Simulation summary

Task: estimate the r2SCAN result for Hf on La's site next to N on O's site in hexagonal La2O3 (P-3m1) (charge +3, at a 4-fold site of O, C1 symmetry, local vibrational mode: the only one found about its light atoms, mainly a stretch of O-N).
Answer: proportion of the vibrational mode's kinetic energy localised on the nitrogen of the defect 0.54, fractional contribution to the kinetic energy of the mode from one oxygen atom located 1.37 Å from the defect nitrogen 0.46 and polar angle θ of the displacement relative to c (defect N) 58 deg

Task: estimate the r2SCAN result for a pair made of Fe replacing Ga and Si replacing Ga in alpha-GaN (charge 0, C1 symmetry, local vibrational mode: the 8th highest of 8, in a phonon gap).
Answer: proportion of the vibrational mode's kinetic energy localised on the silicon of the defect 0.37, fractional contribution to the kinetic energy of the mode from one nitrogen atom located 1.74 Å from the defect silicon 0.15, fractional contribution to the mode's kinetic energy from the largest contributor of 3 nitrogen atoms 1.79 Å from the defect's silicon 0.10, fraction of the mode's kinetic energy on a nearby Ga atom 0.08, fractional contribution to the mode's kinetic energy from the 2nd largest contributor of 3 nitrogen atoms 1.79 Å from the defect's silicon 0.04 and fraction of the mode's kinetic energy on a nearby Fe atom 0.04

Task: estimate the r2SCAN result for a pair made of P replacing Si and O at an interstitial site in 4H-SiC (4H polytype, charge -1, Cs symmetry, local vibrational mode: the 2nd highest of 5, mostly of atoms other than the defect's O and P, in a phonon gap).
Answer: largest single-atom fractional contribution to the kinetic energy of the mode among 3 nearby carbon atoms 0.26, fraction of the mode's kinetic energy on a nearby C atom (2nd largest contribution among 3 such atoms) 0.12, kinetic energy distribution (KED) fraction for one silicon atom 1.78 Å from the defect's oxygen 0.09, proportion of the vibrational mode's kinetic energy localised on the oxygen of the defect 0.06, kinetic energy fraction of the mode localized on the larger contributor of the 2 Si neighbors at 1.80 Å from the defect O 0.05 and kinetic energy distribution (KED) fraction for one carbon atom 1.88 Å from the defect's phosphorus 0.05

Q: What does r2SCAN give for Ti on Hf's site next to interstitial H in HfO2 (Pca21) (charge 0, C1 symmetry, local vibrational mode: the 2nd highest of 3, a bend or wag of H across its bond to O)?
A: The proportion of the vibrational mode's kinetic energy localised on the hydrogen of the defect is 0.92 and the fractional contribution to the kinetic energy of the mode from one oxygen atom located 0.97 Å from the defect hydrogen is 0.02.